Calculated properties

With DFT-PBEsol, we obtain for trigonal NbTaSi₂C₄ (P3m1) (-1.6% uniaxial strain along [11-20]) a lowest q = 0 optical phonon frequency ν_opt (minus sign if imaginary) of 71.95 cm⁻¹. With SevenNet-l3i5 (machine-learned potential), we obtain for orthorhombic gallium bismuth sulfide GaBiS₄ (Cmmm) a lowest q = 0 optical phonon frequency ν_opt (minus sign if imaginary) of -74.14 cm⁻¹. Calculations on tetragonal Pt₅AlGa intermetallic (P4/mmm) with PET-OMat-S (machine-learned potential) yield a lowest q = 0 optical phonon frequency ν_opt (minus sign if imaginary) of 62.41 cm⁻¹. Calculations on tetragonal Na₂ZnSiSe₄ (I4̄2m) with MACE-MPA-0 (machine-learned potential) yield a lowest q = 0 optical phonon frequency ν_opt (minus sign if imaginary) of -29.35 cm⁻¹. Calculations on CuIn4AlTe8 (P-42m) with HSEsol yield a lowest q = 0 optical phonon frequency ν_opt (minus sign if imaginary) of 37.07 cm⁻¹. Calculations on orthorhombic BaInSi₂Ge (Imm2) with DFT-PBEsol yield a lowest q = 0 optical phonon frequency ν_opt (minus sign if imaginary) of 57.29 cm⁻¹. Calculations on cubic gallium vanadate (F4̄3m) (on the lattice of AlVO4) with DFT-r2SCAN yield a lowest q = 0 optical phonon frequency ν_opt (minus sign if imaginary) of -155.2 cm⁻¹. With DFT-r2SCAN, we obtain for Ti3Os (Immm) a lowest q = 0 optical phonon frequency ν_opt (minus sign if imaginary) of 152.8 cm⁻¹. Calculations on tetragonal Au₃PtGa₄ intermetallic (P4/mmm) with DFT-PBEsol yield a lowest q = 0 optical phonon frequency ν_opt (minus sign if imaginary) of 12.24 cm⁻¹. Calculations on 4H-SiC (P63mc) (+4.5% shear strain between [0001] and [1-100]) with DFT-r2SCAN yield a lowest q = 0 optical phonon frequency ν_opt (minus sign if imaginary) of 198.3 cm⁻¹. Calculations on orthorhombic BaSrCu₄ intermetallic (Immm) with DFT-r2SCAN yield a lowest q = 0 optical phonon frequency ν_opt (minus sign if imaginary) of 61.97 cm⁻¹. Calculations on tetragonal Zn₃SSe₂ (I4̄m2) with DFT-r2SCAN yield a lowest q = 0 optical phonon frequency ν_opt (minus sign if imaginary) of 68.45 cm⁻¹, a mean phonon thermal conductivity κph at a temperature of 300 K of 15.94 W/(m·K), a lattice contribution to the thermal conductivity normal to the c axis at room temperature of 16.91 W/(m·K) and a Tr(κL)/3 at room temperature with zero isotopic mass variance of 16.69 W/(m·K). Calculations on monoclinic mercury vanadium oxide Hg₂V₂O₇ (C2/m) with PET-OMAD-S (machine-learned potential) yield a lowest q = 0 optical phonon frequency ν_opt (minus sign if imaginary) of 43.42 cm⁻¹. With DFT-r2SCAN, we obtain for Cr2Mn3Al (P4/mmm) (at 5 GPa) a lowest q = 0 optical phonon frequency ν_opt (minus sign if imaginary) of 133.6 cm⁻¹. With SOGGA, we obtain for tetragonal PbVO₂H (P4/mmm) (remark: not the ground state; doubtful) a lowest q = 0 optical phonon frequency ν_opt (minus sign if imaginary) of 81.35 cm⁻¹. With PET-MAD-S 1.6 (machine-learned potential), we obtain for monoclinic Cu2GeS3 (Cc) a lowest q = 0 optical phonon frequency ν_opt (minus sign if imaginary) of 61.58 cm⁻¹.